[r²SCAN] monoclinic Li₂Sc₂PaSe₆ [No. 12]: minimum Sc–Se interatomic distance = 2.72 Å, minimum Li–Se interatomic distance = 2.75 Å, minimum Pa–Se interatomic distance = 2.84 Å
[r²SCAN] monoclinic Zr₃FeSi₃ [No. 12]: minimum Fe–Si interatomic distance = 2.28 Å, nearest-neighbour Si–Si distance = 2.42 Å, minimum Zr–Si interatomic distance = 2.72 Å
[r2SCAN+U] monoclinic LaZnNiFeO₆ [No. 8]: minimum Fe–O interatomic distance = 1.85 Å, minimum Ni–O interatomic distance = 1.98 Å, minimum Zn–O interatomic distance = 2.05 Å, minimum La–O interatomic distance = 2.29 Å
[r²SCAN] tetragonal BaMg₄Pd₂ [No. 136]: minimum Mg–Pd interatomic distance = 2.77 Å, minimum Ba–Pd interatomic distance = 3.25 Å
[r²SCAN] tetragonal Ba₄PtGa₄ [No. 137]: minimum Pt–Ga interatomic distance = 2.73 Å, minimum Ba–Pt interatomic distance = 2.99 Å
[r²SCAN] NaLi2InCl6 [R3]: minimum Li–Cl interatomic distance = 2.47 Å, minimum In–Cl interatomic distance = 2.52 Å, minimum Na–Cl interatomic distance = 2.70 Å
[r²SCAN] Ba3Cu2O4Cl2 [Pmma]: minimum Cu–O interatomic distance = 1.98 Å, minimum Cu–Cl interatomic distance = 2.61 Å, minimum Ba–O interatomic distance = 2.65 Å, minimum Ba–Cl interatomic distance = 3.17 Å
[r2SCAN+rVV10] monoclinic Sr₆TeSe₃S₂ [No. 12]: minimum Sr–S interatomic distance = 3.03 Å, minimum Sr–Se interatomic distance = 3.05 Å, minimum Sr–Te interatomic distance = 3.20 Å